Calculations on CoCu4Al2 (I4mm) with optB86b-vdW yield a theoretical band gap of 0.00 eV.
With LDA, we obtain for Ti3In5 (Cmmm) a density of states within about 0.2 eV of the Fermi level of 0.686 states/eV per atom.
With vdW-DF-cx, we obtain for Mo3Co2Ni (P-6m2) (remark: doubtful: the run may have ended in a false, metastable or unconverged electronic or spin state) a largest spin moment on one atom of 0.000 μB.
Calculations on RuAgPtNiAl4 (Pmmm) with r2SCAN (remark: doubtful: it includes the strain energy of another functional's geometry) yield a formation energy of -0.63 eV/atom.
With r2SCAN, we obtain for RhCo3Al4 (P4/mmm) a formation energy of -0.71 eV/atom.
Calculations on CoAsO4 (Pnc2) with mBEEF (remark: doubtful: it includes the strain energy of another functional's geometry) yield an energy relative to the P2/m structure of 32.52 meV/atom.
With PBEsol, we obtain for Hf2RhAu3 (P4mm) (remark: doubtful: two programs disagree under PBEsol) a refractive index at 193 nm of 1.375.
Calculations on Cd5Pb3S7Te (Cm) with GLLB-SC (remark: doubtful) yield a hole mass (harmonic mean over directions) of 2.091 m_e.